DFT results

Q: What does r2SCAN give for Ge1 Sc1 Zr1 (space group P4/nmm, #129)?
A: The resistivity from phonons at 300 K (in the basal plane) is 36.70 μΩ cm, the resistivity from phonons at 300 K (along c) is 99.07 μΩ cm, the electron-phonon coupling constant λ is 0.394 and the electrons' mean free path at 300 K is 4.828 nm.

Q: What does PBEsol give for Mo3Nb3Pt2 (space group R32) (remark: doubtful)?
A: The resistivity from phonons at 300 K (in the basal plane) is 182.9 μΩ cm, the resistivity from phonons at 300 K (along c) is 201.3 μΩ cm, the electron-phonon coupling constant λ is 1.543 and the electrons' mean free path at 300 K is 0.790 nm.

Q: What does r2SCAN give for Ca2PtCu3 (space group R-3m)?
A: The resistivity from phonons at 300 K (in the basal plane) is 25.15 μΩ cm, the resistivity from phonons at 300 K (along c) is 23.37 μΩ cm, the electron-phonon coupling constant λ is 0.334 and the electrons' mean free path at 300 K is 8.102 nm.

Q: What does r2SCAN give for In1 S1 Sc2 (space group R3̄m, #166)?
A: The resistivity from phonons at 300 K (in the basal plane) is 25.25 μΩ cm, the resistivity from phonons at 300 K (along c) is 38.48 μΩ cm, the electron-phonon coupling constant λ is 0.314 and the electrons' mean free path at 300 K is 6.368 nm.